DFT results

DFT-r2SCAN gives AuMg3Rh4 in P4/mmm a DOS within ~0.4 eV of EF of 0.822 states/eV per atom.

DFT-HSE06 predicts that Ge3Pt7Si in P-6m2 has a DOS within ~0.4 eV of EF of 0.240 states/eV per atom.

r²SCAN+SOC gives BaCaCuGe3Zn4 in P-4m2 a DOS within ~0.4 eV of EF of 0.308 states/eV per atom.

TASK gives CCo3CuLu in P6/mmm (+0.8% strain applied along the [0001] axis) a DOS within ~0.4 eV of EF of 0.901 states/eV per atom.

SCAN predicts that Mo2Co3Si in P63/mmc (on the lattice of Mn2Co3Si) has a DOS within ~0.4 eV of EF of 1.159 states/eV per atom.

HSE06+D3(BJ) predicts that Hf2S5Te3Zr2 in Pm (-2.4% strain applied along the [001] axis) has a DOS within ~0.4 eV of EF of 0.093 states/eV per atom.

DFT-r2SCAN gives CoNi2Si8V in R-3m (P = 6 GPa) a DOS within ~0.4 eV of EF of 0.307 states/eV per atom.

DFT-r2SCAN predicts that CuPt in Pmma has a DOS within ~0.4 eV of EF of 0.943 states/eV per atom.

v2-sregTM gives GaO4Os in P21/c (-0.5% biaxial strain parallel to (100)) a DOS within ~0.4 eV of EF of 0.542 states/eV per atom.

DFT-PBEsol predicts that In2NiO4 spinel (FM state) has a DOS within ~0.4 eV of EF of 0.448 states/eV per atom, a spin polarization P close to the Fermi level of -98.99 % and a maximum local spin moment of 1.556 μB.

r²SCAN+SOC predicts that PdPtV in Pmmm has a DOS within ~0.4 eV of EF of 0.744 states/eV per atom.

DFT-HSE06 predicts that Fe8MnNi3 in Pmmm (P = 5 GPa) has a DOS within ~0.4 eV of EF of 0.274 states/eV per atom, a spin polarization P close to the Fermi level of -13.19 % and a maximum local spin moment of 3.884 μB.